Task: estimate the r2SCAN meta-GGA result for the barium–hydrogen complex (Ba_Hf–H_i) in monoclinic hafnium oxide [P2_1/c] (spin magnetic moments of 0 and 1 μB in charge states +1 and 0, respectively) (remark: one charge is never the lowest (negative U); from an extrapolated curve; such values missed their lab check).
Answer: relaxation energy in charge state +1, from the equilibrium geometry of charge state 0 4.05 eV and dimensionless Huang–Rhys coupling constant S for the defect relaxing in charge state +1 from its charge 0 geometry 99

Task: estimate the transition-state theory on RPBE with r2SCAN+rVV10's prefactor result for Ni/Cu(110) (single adatom, 1.5% biaxial tensile strain) (remark: not checked against measurements; the adatom is metastable, as it's lower once it enters or rearranges the surface).
Answer: jump rate per path in the next-easiest direction after the easiest at 25 °C 1.1e-11 s⁻¹, jump rate per path in the next-easiest direction after the easiest at 100 °C 6e-07 s⁻¹, jump rate per path in the next-easiest direction after the easiest at 250 °C 0.15 s⁻¹ and jump rate per path in the next-easiest direction after the easiest at 400 °C 140 s⁻¹

Q: What does HSE06 hybrid DFT give for Si on As's site next to interstitial H in cubic BAs [F-43m] (in its lowest form at each charge) (remark: not checked against measurements)?
A: The lowest principal value of the force dipole tensor at defect charge q = 0 (positive when it dilates the crystal) is 1.4 eV, the intermediate eigenvalue of the elastic dipole tensor in charge state 0 (positive for lattice expansion) is 2.2 eV and the P1 in the 0 charge state (elastic dipole principal values ordered P1 ≥ P2 ≥ P3, positive for dilatation of the crystal) is 8.4 eV.

Q: What does PBEsol on rescaled r2SCAN geometries give for an additional F atom in a-Ru37Ta37N26 (ensemble average over cells, strongest binding site half occupied when equilibrated with ideal F2 gas) (remark: not checked against measurements; a most stable site has a host atom moved to another place, and a lower one may have been missed; a learned potential made the glass)?
A: The gas pressure at 25 °C as log₁₀(p/bar) is -94.8, the gas pressure at 100 °C as log₁₀(p/bar) is -74.0 and the gas pressure at 400 °C as log₁₀(p/bar) is -37.3.

Task: estimate the r2SCAN meta-GGA result for zinc incorporated on the yttrium sublattice (ZnY) in cubic yttrium oxide [Ia-3] (on Y bonded to 6 O at 2.28 Å on average, magnetization 1 μB per cell at charge 0 and 0 μB per cell at charge -1) (remark: the same atoms are lower as another defect; the host also self-traps holes; from an extrapolated curve; such barriers missed their lab check, and real ones can be far lower).
Answer: ΔEb for hole capture, q = -1 (classical, from potential energy curves along the configuration coordinate) 0.02 eV and Marcus hole-capture barrier, q = -1 0.03 eV

Q: What does HSE06 on r2SCAN+rVV10 geometries give for Ca-doped, O-deficient Pca2_1 HfO2 with Ca on 3.12% of cation sites and O vacancies on 1.56% (charge-compensating) plus 3.12% (uncompensated) of the O sites (zero stress, one Hf31CaO61 special quasirandom structure (SQS)) (remark: not checked against measurements)?
A: The calculated band-gap energy (counting any defect levels) is 2.30 eV.

Q: What does r2SCAN ΔSCF on r2SCAN+rVV10 geometries give for a C atom (bonded to 3 H and C; C-C 1.51 Å; one of 2 alike) of intact adsorbed Ir(acac)3 on clean (111) surface of iridium (adsorbate coverage of 0.63 per nm²) (remark: its lab check passed, but had no case like this)?
A: The C 1s BE (vs. EF, one-point calibration to experiment) is 284.06 eV.

Task: estimate the r2SCAN ΔSCF on r2SCAN+rVV10 geometries result for a surface F atom (bonded to Zn, and to Al of the adsorbate; 0.1 Å below the adsorbate-free surface's top heavy atom) beside reacted AlMe2Cl (split into C2H6Al (on F, O and Zn) and Cl (on Zn)) on fluorinated w-ZnO(10-10), 11.9 F nm⁻² (adsorbate coverage of 0.75 per nm²) (remark: its lab check passed, but had no case like this; the surface is metastable, as it has a lower form; other products may be lower).
Answer: F 1s binding energy (referenced to the vacuum level of the adsorbate-free surface, calibrated to one measured line) 691.95 eV

Q: What does LAK on r2SCAN geometries give for a Zn atom (bonded to 4 O; to 5 O without the defect; 2.59 Å from the defect) at an O vacancy holding one H (charge -1; as H on metal; the missing O was bonded to 1 Ga and 3 Zn; nearest metals Ga at 1.8 Å, Zn at 2.0 Å, Zn at 2.0 Å, Zn at 2.6 Å and In at 3.3 Å) in amorphous In-Ga-Zn oxide (In:Ga:Zn = 1:3:6) (remark: such values missed their lab check; a learned potential made the glass; it may ionize in a larger cell; metals trap two of the electrons, and in HSE06 such forms are almost never as stable as charge +1)?
A: The ⁶⁷Zn C_Q is 17.2 MHz.

Task: estimate the DFT-LDA result for Hf0.5Zr0.5O2:Lu (Pca2₁, 6.25% cation-site substitution, 1.56% of O sites vacant for charge balance) ((001) epitaxial film, biaxial strain of -2%, alloy modelled by one Hf15Zr15Lu2O63 SQS, spatially uniform switching where the spacer layers turn polar and the polar layers turn into spacers) (remark: the same calculation in r2SCAN+rVV10 missed its lab check; real films switch at far lower fields).
Answer: intrinsic coercive field for forward switching, from the steepest slope of the energy path 9.5 MV/cm and homogeneous-switching coercive field from the path's steepest slope, backward 8.3 MV/cm

Task: estimate the r2SCAN meta-GGA result for an O vacancy occupied by a single H atom in amorphous In-Al-Zn-O (In:Al:Zn = 3:1:2) (q = -1, d(H–Zn) = 1.75 Å, d(H–In) = 2.09 Å, d_min(H···O) = 2.50 Å) (remark: a learned potential made the glass; this method's wavenumbers just missed their lab check).
Answer: highest harmonic wavenumber of H 1118 cm⁻¹ and Bader charge of the hydrogen atom -0.49 e

Q: What does HSE06 on r2SCAN geometries give for rutile-phase GeO2 (space group P42/mnm) with 6.25% of the Ge atoms replaced by W (2.2×10²¹ cm⁻³) (periodic charge-neutral dopants, lattice of the undoped crystal from r2SCAN, site point group mmm, no spin-orbit coupling) (remark: not checked against measurements; another form is close in energy, and other methods may prefer it)?
A: The ε̄_d(maj) − EV of the W d level in the conduction band, majority spin is 5.07 eV, the bottom of the majority-spin W d level in the conduction band, above the valence band edge is 5.03 eV, the top of the W d level in the majority-spin channel of the conduction band above the valence band maximum is 5.12 eV, the filling of the majority-spin W d level in the conduction band is 0.0 % and the PDOS weight on W of the majority-spin W-d conduction-band level is 69 %.

Task: estimate the r2SCAN meta-GGA result for silver incorporated on the zirconium sublattice (AgZr) in m-zirconia (spin magnetic moments of 1 and 0 μB in charge states -2 and -3, respectively) (remark: such values missed their lab check).
Answer: FWHM at 0 K of the luminescence from electron capture by a centre of charge -2 0.45 eV

Q: What does LAK with a full core hole on r2SCAN geometries give for an O atom (neighbours In at 2.12 Å (which has 6 O), In at 2.15 Å (6 O), In at 2.21 Å (6 O)) in amorphous-phase In2O3 (pristine, quenched model 5, 1 eV broadening, energies calibrated against the measured ZnO peak) (remark: such values missed their lab check; a learned potential made the glass)?
A: The leading-edge position of the O K-edge XAS at σ_abs = 0.25 Mb is 531.41 eV, the E_centroid (O K-edge XAS, 528–548 eV) is 537.83 eV, the O K-edge XAS peak position (1st of 2 peaks) is 533.3 eV and the O K-edge XAS peak position (peak 2 of 2) is 537.5 eV.

Q: What does r2SCAN meta-GGA give for a Zn atom (bonded to 4 O at 1.95 to 1.99 Å) in a-InGaZnO (In:Ga:Zn = 2:3:1) (defect-free, melt-quenched sample 5) (remark: such values missed their lab check; a learned potential made the glass)?
A: The ⁶⁷Zn C_Q is 20.3 MHz and the EFG tensor asymmetry is 0.68.

Task: estimate the rev-vdW-DF2 result for the splitting of surface-bound (CH3)3CNH2 into surface-bound CH3C(CH2)(CH3)NH2 and H on the rhodium (111) surface already carrying 1.9 ethylcyclopentadienyl ligands per square nanometer (supercell area of 1.57 nm²).
Answer: r(C···H) of the scissile bond in the transition structure 1.54 Å, imaginary frequency of the transition state (magnitude, rigid slab) 949 cm⁻¹, net QTAIM charge on the adsorbate in the transition state 0.06 e and change in forward activation energy on including zero-point energy -0.14 eV